DFT results

compound  system  functional  remark  result
bare cubic TaN(100), distorted  Cl atom (bonded to Mo, and to Ta of the surface; Cl-Mo 2.56 Å, Cl-surface Ta 2.46 Å; one of 2 alike) of intact adsorbed MoOCl4, coverage 0.65 per nm²  r²SCAN ΔSCF on r²SCAN+rVV10 geometries  not checked against measurements; the thin slab distorts; the surface is metastable, as it has a lower form; partly dissociated, with a bond stretched by over 18%; the slab is probably too thin, so it may be 0.4 eV off; at best metastable, as a reacted form is lower  BE(Cl 2p3/2) + Φ(adsorbate-free surface) − BE(Cl 2p3/2, Cl bonded to Mo in MoOCl4 gas) -3.61 eV; Cl 2p3/2 BE shift, initial-state part (adsorbate-free surface WF added, reference: Cl bonded to Mo in gas-phase MoOCl4) -1.77 eV; Cl 2p3/2 BE shift due to final-state effects, referenced to Cl bound to Mo in MoOCl4 vapor (WF of the adsorbate-free surface added to the BE) -1.84 eV
hydroxylated hexagonal La2O3(0001) surface at a coverage of 10.0 OH nm⁻²  Cl atom (in Cl3Ti; bonded to Ti, and to La of the surface; accepting 2 H bonds from O; one of 2 alike) of the adsorbed product of the step O-H* + TiCl4 → O-TiCl3* + HCl, adsorbate coverage of 0.83 per nm²  HSE06 ΔSCF on r²SCAN+rVV10 geometries  not checked against measurements; one of several forms of this termination; the surface is metastable, as it has a lower form; the product may have lower forms; a little less sure, as it converged slowly  Cl 2p3/2 XPS chemical shift referenced to the Cl atom bonded to Ti in the free TiCl4 molecule -3.99 eV